r2SCAN+rVV10 gives a slab model of the monoclinic ZrO₂ (111) surface (P21/c, free-standing, 5 cation layers) (in-plane lattice relaxed, with areas as cut, bare) (remark: not checked against measurements) a lower principal in-plane strain from the bulk's lattice (positive if tensile) of -2.54 %, a higher principal in-plane strain from the bulk's lattice (positive if tensile) of 0.32 % and an energy gained by relaxing the in-plane lattice of 18.8 meV per cation.
ωB97M-V//ωB97X-D3(BJ) predicts that gaseous SbOCl2 (name: dichlorooxoantimony) has a O 2p share of the orbital emptied by vertical ionization of 92 %, a Cl 3p share of the orbital emptied by vertical ionization of 5 % and a root-mean-square radius of the orbital emptied by vertical ionization of 1.1 Å.
r2SCAN ΔSCF on r2SCAN+rVV10 geometries predicts that a surface Pt atom (bonded to O and 9 Pt; 1.1 Å below the surface's top heavy atom; one of 12 alike) of Pt(111), with a quarter layer of O in fcc hollows (2×2) has a core-level Pt 4f7/2 binding energy (from the Fermi level, calibrated to one measured line) of 71.41 eV, a core-level Pt 4f7/2 binding-energy shift (relative to the substrate's own line) of 0.35 eV, an initial-state part of the Pt 4f7/2 shift (relative to the substrate's own line) of 0.22 eV and a final-state (screening) part of the Pt 4f7/2 shift (relative to the substrate's own line) of 0.13 eV.
transition-state theory on optB88-vdW//r2SCAN+rVV10 gives trimethoxy(propyl)silane adsorbed on amorphous SiO2 with 4.1 OH per nm² (1.45 nm² cell, gas at 10 Pa) (remark: not checked against measurements; one patch of a glass that a learned potential made; the slab has a lower form) a log10 of the equilibrium fractional coverage by the intact molecule, ignoring reactions (250 °C) of -0.9.
PBE0-D3(BJ)//ωB97X-D3(BJ) gives the reactant complex of the gas-phase protolysis RhF6 + HI → RhF5I + HF (quartet) (remark: not checked against measurements) an enthalpy at 298 K relative to the separated reactants of -94.1 kJ/mol.
r2SCAN on r2SCAN+rVV10 geometries predicts that a Cl atom (in Cl2HSi; bonded to Si; one of 2 alike) of reacted SiHCl3 (split into Cl2HSi (on Si) and Cl (on Si)) on clean (100) surface of silicon with p(2×2) ordering of buckled dimers (coverage 0.85 per nm²) (remark: other products may be lower) has a Bader charge of Cl (ground state) of -0.75 e, a Bader charge of Cl (with the core hole, counting its charge) of 0.00 e and an adsorbate's gain of Bader electrons with the core hole (which overstates the charge transfer) of 0.39.
LDA on r2SCAN+rVV10 geometries gives a substrate-free HfO₂ film 8 cation layers thick, cut parallel to the (112) plane of the tetragonal P42/nmc crystal (indexed on a 3.6 × 3.6 × 5.2 Å cell, with 2 H2O taken up on each face per 36 Å² cell) (remark: the same calculation in r2SCAN+rVV10 missed its lab check; it may have no barrier to the lower form; only metastable) a surface energy (mean of both faces, relative to the crystal and free H2O at 0 K) of 0.14 J/m² and an energy change from the bare film (per H2O taken up, negative if favorable) of -2.014 eV.
r2SCAN+rVV10 predicts that a free-standing (100) film of 6 cation layers cut from rutile (P42/mnm) TiO2 (2×2 cell, with 2 × (O added as a peroxide) on each face per 54 Å² cell) (remark: not checked against measurements; rough) has an energy of a triplet state above the singlet of 2.7 eV.
ωB97M-V//PBE0-D3(BJ) predicts that the gas-phase reaction MoOI4 → MoI4 + O (remark: not checked against measurements; spin-contaminated) has a reaction enthalpy at 298 K of 440.5 kJ/mol.
r2SCAN ΔSCF on r2SCAN+rVV10 geometries predicts that a surface O atom (bonded to 2 Al, and to Si of the adsorbate; 0.2 Å above the adsorbate-free surface's top heavy atom) beside reacted SiCl4 (split into Cl3Si (on Al and O) and Cl (on Al)) on clean α-Al₂O₃(0001) surface (coverage 0.73 per nm²) (remark: its lab check passed, but had no case like this; other products may be lower) has a core-level O 1s binding energy (from the vacuum level of the adsorbate-free surface, calibrated to one measured line) of 537.49 eV, a core-level O 1s binding-energy shift (relative to the substrate's own line) of 2.16 eV, an initial-state part of the O 1s shift (relative to the substrate's own line) of 2.01 eV and a final-state (screening) part of the O 1s shift (relative to the substrate's own line) of 0.15 eV.
HSE06 + transition-state theory with r2SCAN prefactors gives interstitial H in amorphous Ga-Zn oxide (Ga:Zn = 1:2) (156-atom sample no. 3) (remark: a learned potential made the glass; the activation energy is too high, to judge by measurements) a log10 of the defect's diffusivity in cm²/s (at 100 °C, Fermi level at the conduction band minimum, with trapping at charge -1) of -18.9, a log10 of the defect's diffusivity in cm²/s (at 200 °C, Fermi level at the conduction band minimum, with trapping at charge -1) of -15.0, a log10 of the defect's diffusivity in cm²/s (at 300 °C, Fermi level at the conduction band minimum, with trapping at charge -1) of -12.5 and a log10 of the defect's diffusivity in cm²/s (at 400 °C, Fermi level at the conduction band minimum, with trapping at charge -1) of -10.8.
RPBE + transition-state theory with a kT/h prefactor predicts that regular Zn–O bond near the interface between amorphous InGaZnO₄ and amorphous SiO₂ on top of it (0.6 Å into the amorphous SiO2 from interface 1, total charge 0, reaction: Zn-O + H2O → Zn-OH + H-O) (remark: one path at one site in one model; the bonds that change differ from those named; not checked against measurements) has a log10 of the zero-point-corrected forward rate per second (at 125 °C) of -18.4 and a log10 of the zero-point-corrected forward rate per second (at 400 °C) of -5.4.
HSE gives W on Mo's site beside a vacancy of Se in free-standing monolayer 2H-MoSe2 (remark: such values missed their lab check) a transition level above valence band (0/-1) of 1.48 eV, a transition level below conduction band (0/-1) of 0.50 eV and a transition level relative to the vacuum level (0/-1) of -4.25 eV.
RPBE//rev-vdW-DF2 gives the reaction Ta((CH3)3CN)* → Ta(CH3C(CH2)(CH3)N)* + H* on N-terminated ε-TaN(10-11) (remark: this method puts whole depositions too far uphill) a reaction energy (each species adsorbed separately) of -0.78 eV.
rev-vdW-DF2 gives the elementary step CHCCHCCH* + * → CHCCH* + CHC* on Al-terminated RuAl(100) (remark: not checked against measurements) a reaction energy (each species adsorbed separately) of 1.06 eV.
r2SCAN+rVV10 gives trimethylindium adsorbed on a full inhibitor layer of (dimethylamino)trimethylsilane (bound by SiMe3(NMe2) → SiC5H14N* + ½ H2; 2.0 per nm²) on clean Mo(110) surface (1.54 nm² cell) a shortest distance from the molecule's In to an inhibitor's H of 2.68 Å, a height of the precursor's In above the undisturbed layer's top heavy atom of 0.6 Å and a net Bader charge of the adsorbed molecule of -0.03 e.
HSE06 on r2SCAN geometries predicts that an O atom (bonded to 2 In and 2 Zn; 2.97 Å from the defect) at an O vacancy (charge +2; the missing O was bonded to 3 In; nearest metals In at 2.3 Å, In at 2.6 Å, In at 2.6 Å, Zn at 2.9 Å and In at 2.9 Å) in amorphous In-Ga-Zn oxide (In:Ga:Zn = 5:1:3) (remark: such values missed their lab check; a learned potential made the glass; the sign means little, as η is near 1) has a quadrupole coupling C_Q of ¹⁷O of 1.72 MHz.
GGA-PBEsol predicts that a single W adatom on one layer of pseudomorphic Al on Ru(0001) (remark: not checked against measurements; functionals disagree on its spin; the added element's arrangement is assumed) has a hopping diffusion barrier in the easiest direction of 0.286 eV.
HSE predicts that hydrogen-occupied oxygen vacancy (one H) in a-In-Ga-Zn-O, metal atomic ratio In:Ga:Zn = 2:3:1 (Fermi level at the conduction band minimum, against ½O2 and ½H2) (remark: a learned potential made the glass; not checked against measurements) has a standard deviation over sites of the formation energy (charge +1) of 0.45 eV.
ωB97M-V//ωB97X-D3(BJ) predicts that the gas-phase dissociation MoOBr4⁺ (rearranged) → MoOBr3 + Br⁺ (remark: not checked against measurements) has a dissociation energy at 0 K of 3.55 eV.
PBEsol on HSE06 geometries gives a Cu–F defect pair (CuZn–FO) in zincite (ZnO) (charge +1, spin 1/2, about Cs symmetry, nucleus: Cu with 3 O at 1.87 to 1.90 Å, part of the defect and with the most spin) a net spin on the atom (in its Voronoi cell) of 0.551 electrons.
r2SCAN-D4//ωB97X-D3(BJ) predicts that the gas-phase dissociative electron attachment e⁻ + BFI → BI + F⁻ (remark: not checked against measurements) has a thermochemical threshold energy at 0 K of 2.70 eV.
GGA-PBEsol gives Mg/Ta co-substituted ZrO₂ (monoclinic, P21/c) with cation fractions of 3.12% and 6.25%, respectively (stress-free, one quasi-random Zr29Ta2MgO64 cell) a mean static permittivity (at fixed strain) of 21.0, a lowest principal static permittivity (at fixed strain) of 17.1, a middle principal static permittivity (at fixed strain) of 21.9 and a highest principal static permittivity (at fixed strain) of 23.9.
r2SCAN with semicore states predicts that an O atom (bonded to 4 Zn at 1.91 to 2.14 Å) in amorphous In-Zn-O with In:Zn = 1:3 (defect-free, quenched sample 4) (remark: such values missed their lab check; a learned potential made the glass) has a quadrupole coupling C_Q of ¹⁷O of 3.98 MHz.